{"formula": "LiHAs₂O₆", "sg": "#155", "xc": "PBE+D3(BJ)", "remark": "doubtful", "directionally averaged hole effective mass (harmonic mean) [m_e]": 2.741}
{"formula": "ordered Ge₀.₂₅Si₀.₇₅O₂", "sg": "#12", "case": "-1% biaxial strain parallel to (100)", "xc": "DFT-PBE", "directionally averaged hole effective mass (harmonic mean) [m_e]": 1.298}
{"formula": "ordered Sn₀.₅Si₀.₅O₂", "sg": "#65", "xc": "PBEsol+U", "directionally averaged hole effective mass (harmonic mean) [m_e]": 1.353}
{"formula": "Ba2CaTeO6", "sg": "Fm-3m", "case": "at 6 GPa", "xc": "DFT-PBE", "remark": "doubtful", "directionally averaged hole effective mass (harmonic mean) [m_e]": 1.449}
{"formula": "Ba₃B₂As₄", "sg": "#19", "xc": "DFT-PBEsol", "directionally averaged hole effective mass (harmonic mean) [m_e]": 1.373}
{"formula": "GdGa₂AlO₆", "sg": "#146", "xc": "DFT-PBEsol", "remark": "doubtful", "directionally averaged hole effective mass (harmonic mean) [m_e]": 2.802}
{"formula": "TiSiC₂", "sg": "#186", "xc": "DFT-r2SCAN", "directionally averaged hole effective mass (harmonic mean) [m_e]": 0.822}
{"formula": "GeSn₂N₄", "sg": "#11", "case": "uniaxial [001] strain of +1.5%", "xc": "DFT-r2SCAN", "remark": "doubtful", "directionally averaged hole effective mass (harmonic mean) [m_e]": 4.442}